Calculated properties

| formula | symmetry | system | theory | remark | only stable charge state [e] |
|---|---|---|---|---|---|
| zinc-blende Ge0.5Si0.5 | F-43m | Sn_Si | DFT-HSE06 | - | 0.00 |
| zinc-blende AlAs | F-43m | P on As's site | DFT-HSE06 | - | 0.00 |
| γ-InSe | - | C_i | DFT-HSE06 | a further charge may be stable; a lower state may be missing; this method missed its lab check | 0.00 |
| triclinic ordered Hf0.5Zr0.5O2 | P-1 | Ga_Hf, ordered alloy | r2SCAN with HSE06 band edges | a further charge may be stable; this method missed its lab check | -1 |
| monoclinic ordered Ga0.125Al0.875N | Cm | Na_i, ordered alloy | DFT-HSE06 | the carriers may be the host's own; a lower state may be missing; a further charge may be stable; this method missed its lab check | 1 |
| 3C-SiC | F-43m | Sn on Si's site | DFT-HSE06 | - | 0.00 |
| Si | - | C_Si | DFT-HSE06 | - | 0.00 |
| alpha-GeTe | R3m | interstitial K | r2SCAN+rVV10 with HSE06 band edges | the carriers may be the host's own; a lower state may be missing; the guest may have taken a host atom's site; a further charge may be stable; this method missed its lab check | 1 |